Computed values

DFT (r2SCAN) predicts that AgGaSn2P4 (space group I-4) has a D_calc of 4.77 g cm⁻³, an energy above the convex hull of competing phases of 39 meV per atom and an energy of cohesion of 3.36 eV per atom.
phonons alone in r2SCAN, at 300 K gives Co2Al5 (space group P63/mmc) a conduction-electron mean free path at room temperature calculated with r2SCAN plus any correction for spin-orbit interaction of 24.3 nm and a phonon contribution to the electrical resistivity at room temperature of 20.03 μΩ-cm.
phonons at Γ and the response to a field (r2SCAN) predicts that Nb2BaTe4 (space group No. 57) (temperature: 600, bands: hse06, carriers: holes, doping: 19) has a static relative permittivity supplied to AMSET of 16.8 and a ħω_po of 14 meV.
r2SCAN, from the optical spectrum predicts that NbBa2O4 (space group No. 139) has a free-carrier plasma frequency ωp of 2.76 eV.
DFT (r2SCAN) gives the lithium scandate(101) surface (space group No. 141) a surface energy per unit area of 1.1 J m⁻².
hybrid DFT (HSE06) predicts that PbZrO3 (space group R3c) has a theoretical minimum direct band gap of 4.13 eV.
r2SCAN+rVV10 predicts that MgH2 (space group P-3m1) has a heat of formation of -0.2 eV per atom. In experiments on MgH2 (P42/mnm), the formation enthalpy is -74.6 kJ/mol.
r2SCAN+rVV10 predicts that CuPt-ordered GaInAs2 (space group No. 160) has a net magnetic moment μ of 0.0 μB per atom.
G0W0 from r2SCAN gives Zn3Au4Mg (space group No. 166) (start: r²SCAN) a G0W0 electron lifetime at 2 eV of 21.0 fs, an electron IMFP at 2 eV (G0W0) of 25.9 nm, a G0W0 hole lifetime at 2 eV of 14.6 fs, a G0W0 hole inelastic mean free path at 2 eV of 15.1 nm and an electron IMFP at 5 eV (G0W0) of 4.5 nm.
r2SCANh gives Ta3Y7O18 (space group No. 2) a volume per atom of 13 A^3/atom.
DFT (r2SCAN) predicts that Ni2Pr2O7 (space group No. 227) has a shear modulus of 90 GPa and an elastic modulus (E) of 233 GPa.
phonons alone in r2SCAN, at 300 K predicts that Sc5N4 (space group No. 166) has a conduction-electron mean free path at room temperature calculated with r2SCAN plus any correction for spin-orbit interaction of 10.3 nm and a phonon contribution to the electrical resistivity at room temperature of 36.97 μΩ-cm.
DFT (r2SCAN) gives VTaTi2C4 (space group No. 194) a volume per atom of 10 A^3/atom.
DFT (r2SCAN) predicts that Sc2SiBSe (space group No. 187) has a shear modulus of 91 GPa and an elastic modulus (E) of 219 GPa.
Boltzmann equation in PET-MAD, on a structure that the potential relaxed and DFT didn't predicts that Cu6BaO4 (space group No. 14) (temperature: 300) has a four-phonon scattering fraction for heat-carrying phonons at room temperature (BTE, MLIP) of 16.4 %, a cutoff MFP giving half of the total lattice thermal conductivity at room temperature by the BTE with a machine-learned force field of 8.1 nm, an aa component of the lattice thermal conductivity tensor at room temperature (phonon Boltzmann equation, ML interatomic potential) of 0.89 W/(m·K), a lattice contribution to the thermal conductivity along b at room temperature (Boltzmann transport, ML interatomic potential) of 0.78 W/(m·K) and a lattice thermal conductivity along [001] at room temperature obtained by solving the BTE with MLIP force constants of 0.83 W/(m·K).
r2SCAN+rVV10 predicts that PdTl2As4Se6S2 (space group No. 2) has a volume per atom of 26 A^3/atom.
DFT (r2SCAN) predicts that the Be2Ac2O5(100) surface (space group No. 15) has a surface energy per unit area of 1.1 J m⁻².
r2SCAN+rVV10 predicts that Pd2K2RbCsP4 (space group No. 38) has a heat of formation of -0.7 eV per atom.
TASK gives Li2In4AlAs3Se4 (space group Cmc21) a theoretical TASK lowest direct band gap minus fundamental band gap of 0.00 eV.
DFT (r2SCAN) gives Np2Cr2C3 (space group C2/m) a net magnetic moment μ of 0.0 μB per atom.
DFT (r2SCAN) gives Pt5Si3 (space group C2/m) an rms Fermi velocity of 6.36 10⁵ m/s, a Drude plasma frequency for E ∥ a of 3.89 eV, a ħω_p,b of 3.78 eV and an unscreened plasma frequency along c of 4.05 eV.
DFT (r2SCAN) gives RbDyP2O7 (space group P21/c) a bulk modulus K of 35 GPa.
DFT-PBEsol predicts that Mg3Rh4Al (space group Im-3m) has a heat of formation of -0.6 eV per atom.
DFT (r2SCAN) gives NiPtO3 (space group P21/c) a net magnetic moment μ of 0.0 μB per atom.